Crystal & Symmetry & Case & Method & Remark & Directional harmonic mean hole mass ⟨1/mh*⟩⁻¹ [mₑ] \\
\hline
monoclinic HfTi3Se8 & No. 8 & - & GFN1-xTB (tight binding) & doubtful: the gap is so narrow that the bands may be inverted & 0.237 \\
tin disulfide & - & 2D slab & revPBE+D3(BJ) & - & 0.863 \\